crystal & space group & functional & result \\
\hline
tetragonal Mg$_2$HgZnSe$_4$ & I$\bar{4}$2m, No. 121 & PBEsol & elastic modulus C$_{13}$ 44.85 GPa; elastic modulus C$_{33}$ 64.02 GPa; elastic modulus C$_{44}$ 23.62 GPa; ν (Hill average) 0.351; v$_L$ (polycrystal) 3.840 km/s; transverse acoustic velocity v$_T$ in polycrystalline form 1.838 km/s \\
tetragonal V$_2$In & I4/mmm, No. 139 & PBEsol & elastic modulus C$_{13}$ 94.99 GPa; elastic modulus C$_{33}$ 218.4 GPa; elastic modulus C$_{44}$ 111.3 GPa; ν (Hill average) 0.244; v$_L$ (polycrystal) 5.899 km/s; transverse acoustic velocity v$_T$ in polycrystalline form 3.431 km/s \\
rhombohedral LuZnPO & R$\bar{3}$m, No. 166 & PBEsol & elastic modulus C$_{13}$ 61.21 GPa; elastic modulus C$_{33}$ 203.8 GPa; elastic modulus C$_{44}$ 58.18 GPa; ν (Hill average) 0.269; v$_L$ (polycrystal) 5.040 km/s; transverse acoustic velocity v$_T$ in polycrystalline form 2.835 km/s \\
tetragonal FeRu$_3$Al$_4$ & P4/mmm, No. 123 & HSE06 & elastic modulus C$_{13}$ 77.31 GPa; elastic modulus C$_{33}$ 356.5 GPa; elastic modulus C$_{44}$ 67.13 GPa; maximum site-projected spin moment 2.722 Bohr magnetons; ν (Hill average) 0.179; v$_L$ (polycrystal) 5.658 km/s \\
tetragonal TaPt & P4/mmm, No. 123 & HISS & elastic modulus C$_{13}$ 170.9 GPa; elastic modulus C$_{33}$ 523.0 GPa; elastic modulus C$_{44}$ 176.9 GPa; ν (Hill average) 0.281; v$_L$ (polycrystal) 4.918 km/s; transverse acoustic velocity v$_T$ in polycrystalline form 2.716 km/s \\
KSnAs & R3m & PBEsol & elastic modulus C$_{13}$ 13.08 GPa; elastic modulus C$_{33}$ 48.77 GPa; elastic modulus C$_{44}$ 15.46 GPa; ν (Hill average) 0.238; v$_L$ (polycrystal) 3.562 km/s; transverse acoustic velocity v$_T$ in polycrystalline form 2.088 km/s \\
tetragonal MgHg$_2$ZnS$_4$ & I$\bar{4}$2m, No. 121 & PBEsol & elastic modulus C$_{13}$ 55.89 GPa; elastic modulus C$_{33}$ 75.02 GPa; elastic modulus C$_{44}$ 28.46 GPa; ν (Hill average) 0.361; v$_L$ (polycrystal) 3.996 km/s; transverse acoustic velocity v$_T$ in polycrystalline form 1.861 km/s \\
HfGeO4 & I41/amd & PBEsol & elastic modulus C$_{13}$ 143.2 GPa; elastic modulus C$_{33}$ 457.2 GPa; elastic modulus C$_{44}$ 90.34 GPa; ν (Hill average) 0.315; v$_L$ (polycrystal) 6.646 km/s; transverse acoustic velocity v$_T$ in polycrystalline form 3.453 km/s \\
rhombohedral Ti$_2$CSb & R$\bar{3}$m, No. 166 & PBEsol & elastic modulus C$_{13}$ 89.48 GPa; elastic modulus C$_{33}$ 221.8 GPa; elastic modulus C$_{44}$ 31.05 GPa; polarization-averaged intraband plasma energy 5.467 eV; intraband plasma energy for polarisation parallel to the basal plane 6.151 eV; c-axis unscreened plasma energy 3.741 eV \\
tetragonal PbGaAlS$_4$ & P4/nbm, No. 125 & PBEsol & elastic modulus C$_{13}$ 21.69 GPa; elastic modulus C$_{33}$ 116.0 GPa; elastic modulus C$_{44}$ 21.76 GPa; ν (Hill average) 0.271; v$_L$ (polycrystal) 4.032 km/s; transverse acoustic velocity v$_T$ in polycrystalline form 2.261 km/s \\
rhombohedral BaIn$_2$SnO$_6$ & R3, No. 146 & PBEsol & elastic modulus C$_{13}$ 83.66 GPa; elastic modulus C$_{33}$ 190.0 GPa; elastic modulus C$_{44}$ 43.48 GPa; ν (Hill average) 0.328; v$_L$ (polycrystal) 5.394 km/s; transverse acoustic velocity v$_T$ in polycrystalline form 2.728 km/s \\
TiCu2 & P6/mmm & LDA & elastic modulus C$_{13}$ 92.18 GPa; elastic modulus C$_{33}$ 284.8 GPa; elastic modulus C$_{44}$ 45.15 GPa; ν (Hill average) 0.322; v$_L$ (polycrystal) 5.758 km/s; transverse acoustic velocity v$_T$ in polycrystalline form 2.949 km/s \\